PBE+D3 gives a v_Se^× center in zincblende CdSe (32-atom cell) a calculated widest gap near the Fermi level of 1.010 eV and a calculated gap between filled and empty levels of 1.010 eV. Experiment gives undoped CdSe (zincblende, F-43m) a band gap of 1.7 eV (300 K). DFT (PBE) predicts that rhombohedral Mg2Al3InS8 [R-3m] has a static permittivity of 11.